Simulation summary

| Compound | Theory | Remark | Reaction barrier referenced to the separately adsorbed reactants [eV] |
|---|---|---|---|
| reaction MoCp2* + H* → Mo(Cp)* + CpH* on Mo(321) | optB88-vdW//rev-vdW-DF2 | the same calculation in rev-vdW-DF2 missed its lab check; the saddle is only one stage's, and another may be higher; the barrier may be far too high, as the path may not begin at the reactant's lowest pose; DFT didn't follow the whole path; the saddle is mainly another motion than the bond's breaking | 1.39 |
| CH3NC(CH3)NCH2* + O* → CH3NC(CH3)NCH* + OH* step on the (10-15) surface of Ru | RPBE//rev-vdW-DF2 | - | 1.97 |